DFT results

MgPtP (Pmc21) was studied in DFT-r2SCAN, where its volume equals 17.0 Å³ per atom.
Within r2SCAN+rVV10, RbGeVTe<sub>3</sub> (P2<sub>1</sub>/m) is found to have a sizes of spin moments (with spin-orbit coupling, V) of 2.09 μB, a sizes of spin moments (with spin-orbit coupling, Te) of 0.09 μB and a net spin moment (with spin-orbit coupling) of 2.03 μB per formula unit.
MgHg<sub>2</sub>S<sub>3</sub> (Imm2) was studied in DFT-HSE06, where its calculated least direct gap equals 1.54 eV, its calculated band gap with spin-orbit coupling equals 1.53 eV and its calculated least direct gap with spin-orbit coupling equals 1.53 eV.
HfNb<sub>3</sub>Mn<sub>4</sub> (P4/mmm) was studied in DFT-r2SCAN, where its states at the Fermi level equals 0.50 per eV per atom.
CsSmMgCl<sub>6</sub> (P312) was studied in r2SCAN+rVV10, where its volume equals 33.7 Å³ per atom.
gallaborane (GaH<sub>2</sub>(BH<sub>4</sub>)) (C2/c) was studied in r2SCAN+rVV10, where its elastic constant (C46) equals 0.5 GPa.
La<sub>2</sub>Rh<sub>4</sub>ZnGe<sub>3</sub> (P-4m2) was studied in DFT-r2SCAN, where its electrons per atom (filled shells, Zn 3d) equals 9.9, its band centre from the Fermi level (filled shells, Zn 3d) equals -7.41 eV, its electrons per atom (filled shells, Ge 4s) equals 1.4, its band centre from the Fermi level (filled shells, Ge 4s) equals -9.23 eV, its electrons per atom (filled shells, Ge 4p) equals 2.8 and its band centre from the Fermi level (filled shells, Ge 4p) equals -3.43 eV.
Within DFT-r2SCAN, Rb<sub>2</sub>Y<sub>2</sub>SnO<sub>6</sub> (C2/m) is found to have a distance to the next valence band of 0.06 eV.
Ti<sub>2</sub>Pd<sub>9</sub>Pt (P4/mmm) was studied in DFT-r2SCAN, where its permittivity at 633 nm (ε1) equals -7.2 and its permittivity at 633 nm (ε2) equals 37.
Within DFT-r2SCAN, RbCuPdSe<sub>5</sub> (P2<sub>1</sub>/m) is found to have a quadrupole coupling size (Cu) of 17.6 MHz and a highest NQR line (Cu) of 8.80 MHz.
NaMoO<sub>2</sub>(AsO<sub>4</sub>) (Pca2<sub>1</sub>) was studied in r2SCAN shifted to the HSE06 gap, where its refractive index at long wavelengths equals 1.89, its electronic permittivity equals 3.58, its refractive index at 589 nm equals 1.94, its birefringence at long wavelengths equals 0.110, its birefringence at 589 nm equals 0.115 and its Abbe number equals 25.
Within DFT-r2SCAN, Rb<sub>3</sub>K<sub>2</sub>IrO<sub>6</sub> (C2/m) is found to have a mean Bader charge (Rb) of 0.83 e, a mean Bader charge (K) of 0.83 e, a mean Bader charge (Ir) of 2.38 e and a mean Bader charge (O) of -1.09 e.
Within DFT-r2SCAN, CaNi4Ga2 (P42/mnm) is found to have a unscreened plasma energy of free electrons of 4.21 eV, a least unscreened plasma energy over polarisations of 3.19 eV, a lowest plasmon of 14.58 eV, a plasmonic quality −ε1/ε2 at 633 nm of 0.44, a sunlight absorbed by an opaque piece of 37 % and a daylight through a 10 nm film of 27 %.
Ta<sub>2</sub>V<sub>3</sub>Cr (R-3m) was studied in DFT-r2SCAN, where its volume equals 14.6 Å³ per atom.
Within DFT-r2SCAN, Ca5Au4Zn (P4/mmm) is found to have a plasma frequency of 6.10 eV, a rms Fermi velocity of 6.93 ×10⁵ m/s, a resistivity times mean free path of 10.3 ×10⁻¹⁶ Ω m², a lowest plasma frequency of 5.98 eV, a highest plasma frequency of 6.16 eV and a resistivity times mean free path along best axis of 9.93 ×10⁻¹⁶ Ω m².
Within DFT-r2SCAN, CsCoOsP<sub>2</sub> (I-4m2) is found to have a mean interband ε2 from 800 to 2500 nm of 5.9.